First-principles data

F-transfer step from adsorbed CF$_{3}$C(O)CHC(CF)O to the Ru(0001) surface, CF$_{3}$C(O)CHC(CF)O* → CC(O)CHC(CF$_{3}$)O* + F* / optB88-vdW//rev-vdW-DF2 (remark: the same calculation in rev-vdW-DF2 missed its lab check) / activation barrier relative to the adsorbed reactant 0.46 eV
CH$_{2}$NH$_{2}$* dissociation to CH$_{2}$* + NH$_{2}$* on TaSi$_{2}$(10$\bar{1}$2)-Si / optB88-vdW//rev-vdW-DF2 (remark: the same calculation in rev-vdW-DF2 missed its lab check) / activation barrier relative to the adsorbed reactant 1.29 eV
the reaction Mo(CH2CHCH2)Cp(CO)2* → Mo(cyclo[CCHCHCHCH])(CH2CHCH2)(CO)2* + H* on Mo(110) precovered with 2.9 CH2CHCH2 per nm², 1.75 nm² cell / optB88-vdW//rev-vdW-DF2 (remark: the same calculation in rev-vdW-DF2 missed its lab check on clean surfaces' barriers; the layer rearranges into a higher form than its reference, and a lower one may exist; an adsorbed state may be short-lived; the search may have missed a lower arrangement of the layer) / activation barrier relative to the adsorbed reactant 1.10 eV
elementary step CH$_{3}$NH* → CH$_{3}$* + NH* on NiSi(111) with mixed Ni/Si termination / r2SCAN+rVV10//rev-vdW-DF2 (remark: the same calculation in rev-vdW-DF2 missed its lab check) / activation barrier relative to the adsorbed reactant 2.11 eV
H-transfer step from adsorbed CH$_{2}$CHOH to the Rh(111) surface, CH$_{2}$CHOH* → CH$_{2}$COH* + H* / optB88-vdW//rev-vdW-DF2 (remark: the same calculation in rev-vdW-DF2 missed its lab check) / activation barrier relative to the adsorbed reactant 0.51 eV / E$_{a}$,app (from the gas-phase reactant) -0.79 eV
Al(CH$_{3}$)$_{3}$I* dissociation to Al(CH$_{3}$)$_{2}$I* + CH$_{3}$* on Al$_{3}$Ti(110)-Al / optB88-vdW//rev-vdW-DF2 (remark: the same calculation in rev-vdW-DF2 missed its lab check; only an estimate, as no saddle converged) / activation barrier relative to the adsorbed reactant 0.36 eV
BN* dissociation to B* and N* on the Ir(111) surface / RPBE//rev-vdW-DF2 / activation barrier relative to the adsorbed reactant 1.06 eV
the reaction iPr-dad* → CH3CH(CH3)NCHCH* + CH3CH(CH3)N* on Si-terminated NiSi2(111), iPr-dad: 1,4-diisopropyl-1,4-diazabutadiene / optB88-vdW//rev-vdW-DF2 (remark: the same calculation in rev-vdW-DF2 missed its lab check) / activation barrier relative to the adsorbed reactant 1.46 eV / E$_{a}$,app (from the gas-phase reactant) -1.38 eV